DFT results

the vapor-phase conversion of TaHCl$_{4}$ and BH$_{3}$ into TaH$_{2}$Cl$_{3}$ and BH$_{2}$Cl by exchange of ligands was studied in collision-limit rate theory on ωB97M-V//ωB97X-D3(BJ) (remark: not checked against measurements; no saddle was found, and the real rate may be far lower; the pair may be trapped as a complex), where its upper bound on log10(k$_{∞}$/cm³ molecule⁻¹ s⁻¹) at 100 °C equals -14.6, its upper bound on log10(k$_{∞}$/cm³ molecule⁻¹ s⁻¹) at 200 °C equals -13.2, its upper bound on log10(k$_{∞}$/cm³ molecule⁻¹ s⁻¹) at 300 °C equals -12.4 and its upper bound on log10(k$_{∞}$/cm³ molecule⁻¹ s⁻¹) at 400 °C equals -11.8.